At the PBEsol ΔSCF on r2SCAN+rVV10 geometries level, an N atom (in a molecule with no bond to the surface; bonded to C and W; one of 2 alike) of intact adsorbed W(NtBu)2(NMe2)2 on α-cristobalite SiO2(101) slab with single (Q3) silanols at a coverage of 4.9 nm⁻² (adsorbed at an areal density of 0.61/nm²) (remark: its lab check passed, but had no case like this) shows a binding energy Eb of the nitrogen 1s level with respect to the vacuum level of the surface without adsorbates (calibrated to one measured line) of 402.84 eV.

According to RPBE ΔSCF on r2SCAN+rVV10 geometries, a surface N atom (bonded to H and 3 Ti, and to Al of the adsorbate; 0.2 Å above the adsorbate-free surface's top heavy atom) beside the adsorbed product of the step N-H* + AlCl3 → N-AlCl2* + HCl on TiN(111), with a full layer of NH in the places of the next N (coverage 1.08 per nm²) (remark: its lab check passed, but had no case like this; an idealized termination; the product may have lower forms) has an EB(N 1s) (EF = 0, calibrated to one experimental line) of 397.20 eV and a XPS chemical shift of N 1s from the substrate component of -0.02 eV.

According to r2SCAN ΔSCF on r2SCAN+rVV10 geometries, a surface N atom (bonded to H and 2 Si; 0.4 Å below the adsorbate-free surface's top heavy atom; one of 3 alike) beside reacted SiMe4 (split into C4H9Si (on Si) and 3 × H (on N)) on bare (0001) β-Si3N4 (adsorbed at an areal density of 0.67/nm²) (remark: its lab check passed, but had no case like this; the surface is metastable, as it has a lower form; other products may be lower) has a binding energy Eb of the nitrogen 1s level with respect to the vacuum level of the surface without adsorbates (calibrated to one measured line) of 403.19 eV, a XPS chemical shift of N 1s from the substrate component of 0.55 eV, a N 1s BE shift from the substrate line (initial-state part only) of 0.01 eV and a N 1s final-state shift vs. the substrate line of 0.54 eV.

According to PBEsol ΔSCF on r2SCAN+rVV10 geometries, an N atom (in C6H18N3Ti; bonded to 2 C and Ti, and to Cu of the surface) of the adsorbed product of the step Ti(NMe2)4 → Ti(NMe2)3* + NMe2* on Cu(100) (clean surface) (adsorbed at an areal density of 0.99/nm²) (remark: its lab check passed, but had no case like this; the product may have lower forms) has an EB(N 1s) (EF = 0, calibrated to one experimental line) of 398.63 eV.

At the r2SCAN ΔSCF on r2SCAN+rVV10 geometries level, an N atom (bonded to N and C, and to Zr of the surface) of intact adsorbed benzotriazole on bare m-ZrO2(-111) surface (adsorbed at an areal density of 0.75/nm²) (remark: its lab check passed, but had no case like this; less sure, as electrons probably drifted into a level that the hole pulls down) shows a binding energy Eb of the nitrogen 1s level with respect to the vacuum level of the surface without adsorbates (calibrated to one measured line) of 405.84 eV.

At the HSE06 ΔSCF on r2SCAN+rVV10 geometries level, an N atom (in C10H30N5Ta; bonded to 2 C and Ta; one of 3 alike) of reacted Ta(NMe2)5 (split into C8H24N4Ta (on Hf and O) and C2H6N (on Hf)) on bare m-HfO2(001) surface (adsorbed at an areal density of 0.95/nm²) (remark: its lab check passed, but had no case like this; the surface is metastable, as it has a lower form; includes a rearrangement of the slab; other products may be lower) shows a binding energy Eb of the nitrogen 1s level with respect to the vacuum level of the surface without adsorbates (calibrated to one measured line) of 403.42 eV.